First-principles data

With optB88-vdW//r2SCAN+rVV10, we obtain for the reaction MoO2(acac)2 → MoO2(acac)* + acac* (MoO2(acac)2 = bis(acetylacetonato)dioxomolybdenum) on a-TiO2 slab with 4.1 surface OH per nm² (slab cell with a surface area of 1.46 nm²) (remark: not checked against measurements; one patch of a glass that a learned potential made) a reaction energy to the adsorbed products, relative to the separated reactants of -2.16 eV. With DD-PBE0, we obtain for interstitial O in amorphous InGaZnO4 of low density (5.24 g/cm³) (at a site where it rests at charge 0 as a peroxide ion, with O bonded to Ga at 1.87 Å, Zn at 2.11 Å, and O bonded to Ga at 1.91 Å, In at 2.54 Å, Fermi level at the conduction band minimum, against ½O2) (remark: a learned potential made the glass; not checked against measurements, and a related check on crystals missed; one site in one model) a formation energy in charge state 0 of 1.23 eV and a formation energy in charge state -2 of -2.24 eV. With CCSD(T)//ωB97X-D3(BJ), we obtain for dissociative electron ionisation of an isolated ReF4 molecule giving neutral ReF3, F⁺ and 2 outgoing electrons (remark: not checked against measurements) a thermodynamic energy threshold E_thr at 0 K of 21.93 eV. Calculations on O-deficient, Ba-doped monoclinic ZrO2 (P21/c), 3.12% of cation sites holding Ba and 1.56% of O sites empty for charge neutrality (epitaxially strained to the (001) plane of the polar phase at 0% biaxial strain, in its own lowest-energy orientation, single Zr31BaO63 SQS) with r2SCAN+rVV10 (remark: not checked against measurements) yield a theoretical band gap Eg (counting any defect levels) of 4.21 eV. Calculations on an F atom (in F5W; bonded to W, and to Hf of the surface; F-W 2.12 Å, F-surface Hf 2.10 Å) of reacted WF6 (split into F5OW (with O from the slab, on Hf) and F (on Hf)) on bare (001) surface of monoclinic HfO2 (adsorbate coverage of 0.95 per nm²) with r2SCAN+rVV10 (remark: the surface is metastable, as it has a lower form; other products may be lower) yield a perpendicular height above the outermost heavy atom of the adsorbate-free substrate of 0.7 Å. With RPBE//r2SCAN+rVV10, we obtain for the reaction Al(C2H5)2* + F* → AlF(C2H5)2(g) at the added Al atom (originally bonded to 5 F) on α-AlF3(01-12) carrying one AlF3 adspecies (A = 1.92 nm² per surface cell) (remark: not checked against measurements; a state may be metastable) an energy change on desorption of the etch product of 1.24 eV. With optB88-vdW//r2SCAN+rVV10, we obtain for the reaction PH3 → PH2* + H* (with the H going to the surface's O, opening one of the surface's Si-O bonds) on amorphous SiO2 with a methylated surface, used as a model of SiOCH, having 2.8 Si-CH3 and 1.4 OH per square nanometer (slab cell with a surface area of 1.45 nm²) (remark: r2SCAN+rVV10 missed its lab check on barriers; a lower path may exist; one patch of a glass that a learned potential made; the slab may have a lower form) a transition-state energy relative to the adsorbed state of 2.90 eV and an apparent activation energy relative to the separated reactants of 2.39 eV. With rev-vdW-DF2, we obtain for the reaction Ti(cyclo[CCHCHCHCH])(CH3)2(Cp)* → Ti(CH3)2(Cp)* + cyclo[CCHCHCHCH]* on Al-terminated Al3Ti(110) (remark: this method missed its lab check; the barrier may be too low, as DFT didn't follow the whole path) a transition-state energy relative to the adsorbed reactant of 0.98 eV.